{"formula": "Cl (elemental chlorine)", "sg": "Pbca", "case": "at 6 GPa", "xc": "r²SCAN+D3(BJ)", "calculated minimum direct band gap [eV]": 1.882}